At the HSE06 level, TaCuAl (space group Imma) shows an electronic density of states near the Fermi level (within about 0.2 eV) of 0.404 states/eV per atom, a Voigt–Reuss–Hill shear modulus of 114.1 GPa, a modulus of elasticity (Hill average) of 281.3 GPa, an isotropic Poisson ratio (VRH) of 0.233, a polycrystalline P-wave velocity of 5.614 km s⁻¹ and an isotropic aggregate VS of 3.313 km s⁻¹. At the HISS+SOC level, SrPdS2O (space group Cmcm) (on the lattice of SrNiS2O) (remark: doubtful: it relaxed to a cell whose proportions differ from the given one's by over 8%) shows a calculated energy gap of 0.75 eV. At the PET-OMAD-S (machine-learned potential) level, Ga6Al2P5Sb3 (space group R3m) (ε_biax = -1.6% in the (11-20) plane) shows a strain energy of 4.823 meV per atom and an average in-plane normal stress (+ tensile, − compressive) of -2.080 GPa. According to PBEsol, Ba2BiTaO6 (space group Pmm2) has an E_form of -2.53 eV/atom. According to PET-OMat-S (machine-learned potential), LaY2B6 (space group R-3m) (+1% biaxial strain in the (0001) plane) has a cell volume per atom of 12.9 Å^3/atom. According to r2SCAN, Mg2ZnAs2 (space group Ibam) (-1.5% strain applied along the [001] axis) has a calculated energy gap of 0.32 eV. At the BEEF-vdW level, CoPd4 (space group I4/mmm) (uud state) shows an electronic density of states near the Fermi level (within about 0.4 eV) of 1.485 states/eV per atom, a spin polarisation near the Fermi level of -16.19 %, a maximum spin magnetic moment on a single atom of 2.010 Bohr magnetons and an energy relative to the state initialized with parallel spins of 195.7 meV per Co atom. At the PET-MAD-S 1.6 (machine-learned potential) level, K2LiAs (space group Cmcm) (remark: without LO-TO splitting) shows a highest optical phonon frequency at Γ of 500 cm^-1.